Simulation summary

Y3Zn2Ga (P-3m1) (+2.4% biaxial strain in the (0001) plane, other dimensions held) was studied in rMS-RPBEl, where its density of states within about 0.2 eV of the Fermi energy equals 0.816 states/eV per atom.
Within r²SCAN, rhombohedral Nb4C3P (#166) is found to have a density of states within about 0.2 eV of the Fermi energy of 0.401 states/eV per atom, an arithmetic mean of the Voigt and Reuss shear moduli of 142.2 GPa, a Young's modulus (Voigt–Reuss–Hill average) of 360.8 GPa, an elastic stiffness coefficient c11 of 464.9 GPa, an elastic stiffness coefficient c12 of 135.7 GPa and an elastic stiffness coefficient c13 of 179.1 GPa.